Within RPBE//r2SCAN+rVV10, the reaction N(surface) + 3 HF(g) → 3 F(surface) + NH3(g) on GaN(0001), with three F for every four top Ga atoms, after replacing 3.8 N per nm² by 3 F each (1.05 nm² cell) (remark: not checked against measurements; a rebuilt layer, which a real surface needn't reach; the polar slab has an unscreened field) is found to have an avg. reaction energy, zero to current coverage of -1.54 eV and an interval-averaged reaction energy (coverage from 2.9/nm² to the current coverage) of -0.67 eV.

The reaction 1/2 S2(g) → S(surface) on S/Rh(100) with 7.0 S atoms nm⁻² adsorbed on the originally clean surface (1.15 nm² cell) was studied in r2SCAN+rVV10 (remark: this method missed its lab check; its electronic state is in doubt; r2SCAN+rVV10's magnetism here may be an artefact), where its avg. reaction energy, zero to current coverage equals -3.79 eV and its interval-averaged reaction energy (coverage from 3.5/nm² to the current coverage) equals -3.63 eV.